Simulation summary

crystal; space group; system; method; remark; result; expt.
trigonal Fe3Co4Pt3; P3m1, trigonal; -; optB86b-vdW; -; "density of electronic states g(E) within roughly 0.2 eV on either side of the Fermi level 1.053 states/eV per atom; spin polarization around the Fermi energy -65.16 %; largest local spin magnetic moment μ_spin 2.732 μB"; -
tetragonal MoNb9; P4/mmm, tetragonal; -; PBEsol; -; density of electronic states g(E) within roughly 0.2 eV on either side of the Fermi level 1.319 states/eV per atom; -
L12 Ni3Fe; -; -; LDA; -; "density of electronic states g(E) within roughly 0.2 eV on either side of the Fermi level 0.836 states/eV per atom; average Fermi velocity 2.615 10⁵ m/s; spin polarization around the Fermi energy -61.91 %; largest local spin magnetic moment μ_spin 2.706 μB"; ordered moment 2.97 μB (Cu3Au type, for Fe, ordered, neutron diffraction)
TiFe4Ir; F-43m; spins up-up-down-down; r2SCAN+SOC; -; "density of electronic states g(E) within roughly 0.2 eV on either side of the Fermi level 1.075 states/eV per atom; largest local spin magnetic moment μ_spin 2.083 μB; maximum on-site orbital magnetic moment (absolute value) 0.059 μB"; -
tetragonal FePt2Ni; P4/mmm, tetragonal; (001) plane strained biaxially by -0.75%; HISS; -; "density of electronic states g(E) within roughly 0.2 eV on either side of the Fermi level 0.205 states/eV per atom; spin polarization around the Fermi energy -23.39 %; largest local spin magnetic moment μ_spin 3.754 μB"; -
Fe4CoPd2Ni; I4/mmm; -; HSE06; -; "density of electronic states g(E) within roughly 0.2 eV on either side of the Fermi level 0.349 states/eV per atom; spin polarization around the Fermi energy -46.50 %; largest local spin magnetic moment μ_spin 3.270 μB"; -
Hf2CTe; P63/mmc; -; r²SCAN; -; "density of electronic states g(E) within roughly 0.2 eV on either side of the Fermi level 0.196 states/eV per atom; G_VRH 105.2 GPa; Young's modulus E in the Hill approximation 256.7 GPa; C11 278.9 GPa; C12 80.85 GPa; C13 90.31 GPa"; -
BaSrGa4; P2/m; -; LDA; -; density of electronic states g(E) within roughly 0.2 eV on either side of the Fermi level 0.463 states/eV per atom; -
orthorhombic HfFeH; Pmma, orthorhombic; -; SOGGA; -; "density of electronic states g(E) within roughly 0.2 eV on either side of the Fermi level 0.429 states/eV per atom; spin polarization around the Fermi energy 36.78 %; largest local spin magnetic moment μ_spin 1.119 μB; magnetocrystalline anisotropy energy (positive for an easy axis) -0.025 meV/atom; magnetocrystalline anisotropy constant K (K > 0 for an easy axis) -0.364 MJ/m³; M_orb for the most magnetic atomic species 0.039 μB"; -
BaSbAs2; C2/m; at 4 GPa; WC; -; density of electronic states g(E) within roughly 0.2 eV on either side of the Fermi level 0.124 states/eV per atom; -
CaAg2; Imma; +1% biaxial strain in the (001) plane; r²SCAN; doubtful: the k-mesh, or the interpolation on it, may be too coarse; density of electronic states g(E) within roughly 0.2 eV on either side of the Fermi level 0.372 states/eV per atom; -
CoNi2Ga; P4/mmm; -; MS-B86bl; -; "density of electronic states g(E) within roughly 0.2 eV on either side of the Fermi level 0.559 states/eV per atom; average Fermi velocity 2.774 10⁵ m/s; spin polarization around the Fermi energy -62.93 %; largest local spin magnetic moment μ_spin 1.700 μB"; -
orthorhombic Ge5Si4C; Imm2, orthorhombic; (001) plane strained biaxially by +3%; optPBE-vdW; -; density of electronic states g(E) within roughly 0.2 eV on either side of the Fermi level 0.058 states/eV per atom; -
InGeSb; R3m; -; r²SCAN; -; "density of electronic states g(E) within roughly 0.2 eV on either side of the Fermi level 0.341 states/eV per atom; average Fermi velocity 7.752 10⁵ m/s"; -
tetragonal Rb2WBr2I4; I4/mmm, tetragonal; -; r2SCAN+rVV10; doubtful: a missing or small moment may come from starting with too little spin, or none; density of electronic states g(E) within roughly 0.2 eV on either side of the Fermi level 1.118 states/eV per atom; -
IrPd3; Pm-3m; on the lattice of IrRh3; HSE06; doubtful; "density of electronic states g(E) within roughly 0.2 eV on either side of the Fermi level 0.668 states/eV per atom; average Fermi velocity 5.857 10⁵ m/s"; -
FeNi3S4; P-43m; +2% biaxial strain in the (001) plane; LDA; -; "density of electronic states g(E) within roughly 0.2 eV on either side of the Fermi level 0.600 states/eV per atom; spin polarization around the Fermi energy 43.71 %; largest local spin magnetic moment μ_spin 0.701 μB"; -
orthorhombic Y2TaCo2; Immm, orthorhombic; (001) plane strained biaxially by -3%; r²SCAN; -; "density of electronic states g(E) within roughly 0.2 eV on either side of the Fermi level 0.868 states/eV per atom; total energy per atom referenced to zero strain 25.60 meV/atom; mean in-plane stress (negative in compression) -7.494 GPa"; -
Hf2GaC; R3m; at 8 GPa; PBEsol; doubtful: the average over energy may be far from the value at the Fermi level itself, and can even change the other way; density of electronic states g(E) within roughly 0.2 eV on either side of the Fermi level 0.281 states/eV per atom; -
rhombohedral La4RhAu2In; R-3m, rhombohedral; P = 3 GPa; PBEsol; -; density of electronic states g(E) within roughly 0.2 eV on either side of the Fermi level 0.709 states/eV per atom; -
cubic Pu4As3P; Pm-3m, cubic; (001) plane strained biaxially by +0.5%; r²SCAN; doubtful: the cells may be in different spin or electronic states, so their differences needn't come from the stated change; "density of electronic states g(E) within roughly 0.2 eV on either side of the Fermi level 0.869 states/eV per atom; spin polarization around the Fermi energy 98.79 %; largest local spin magnetic moment μ_spin 4.758 μB; total energy per atom referenced to zero strain -6.503 meV/atom"; -
hexagonal ScAuIn; P-62m, hexagonal; -; PBEsol; -; "density of electronic states g(E) within roughly 0.2 eV on either side of the Fermi level 0.319 states/eV per atom; G_VRH 54.75 GPa; Young's modulus E in the Hill approximation 140.1 GPa; C11 192.1 GPa; C12 73.18 GPa; C13 80.10 GPa"; -
orthorhombic LaCoGe2; Cmcm, orthorhombic; -; r²SCAN; -; density of electronic states g(E) within roughly 0.2 eV on either side of the Fermi level 0.539 states/eV per atom; -
tetragonal Cu3CS4; I-42m, tetragonal; -; r2SCAN-L; doubtful: the average over energy may be far from the value at the Fermi level itself, and can even change the other way; density of electronic states g(E) within roughly 0.2 eV on either side of the Fermi level 0.650 states/eV per atom; -
cubic WMnFeAl; F-43m, cubic; -; PBEsol+SOC; -; density of electronic states g(E) within roughly 0.2 eV on either side of the Fermi level 0.256 states/eV per atom; -
orthorhombic CsMg2Cu2As3; Pmmm, orthorhombic; P = 1 GPa; HSE06; -; density of electronic states g(E) within roughly 0.2 eV on either side of the Fermi level 0.294 states/eV per atom; -
hexagonal URhAl; P-62m, hexagonal; under uniaxial strain of +2.25% in the [0001] direction; optB88-vdW; -; "density of electronic states g(E) within roughly 0.2 eV on either side of the Fermi level 1.575 states/eV per atom; spin polarization around the Fermi energy 48.94 %; largest local spin magnetic moment μ_spin 1.825 μB"; unstrained URhAl (ZrNiAl type, P-62m): ordered moment 0.94 μB (for U, polarized neutron diffraction)
trigonal Ta2Cr3C2N3; P3m1, trigonal; (0001) plane strained biaxially by -2.25%; LDA; -; density of electronic states g(E) within roughly 0.2 eV on either side of the Fermi level 0.242 states/eV per atom; -
LuAgP2; P4/nmm; -; PBEsol; -; density of electronic states g(E) within roughly 0.2 eV on either side of the Fermi level 0.313 states/eV per atom; -
tetragonal SRO; I4/mcm, tetragonal; P = 4.5 GPa; r2SCAN+rVV10; -; "density of electronic states g(E) within roughly 0.2 eV on either side of the Fermi level 0.235 states/eV per atom; spin polarization around the Fermi energy -90.34 %; largest local spin magnetic moment μ_spin 1.420 μB"; SrRuO3 (perovskite, Pnma) at ambient pressure: ordered moment 1.4 μB (for Ru, neutron diffraction)
FePb; P6/mmm; -; MS2; -; "density of electronic states g(E) within roughly 0.2 eV on either side of the Fermi level 0.525 states/eV per atom; spin polarization around the Fermi energy -7.95 %; largest local spin magnetic moment μ_spin 2.435 μB"; -
cubic Ba2PtNiS6; Fm-3m, cubic; P = 1 GPa; WC; -; density of electronic states g(E) within roughly 0.2 eV on either side of the Fermi level 1.133 states/eV per atom; -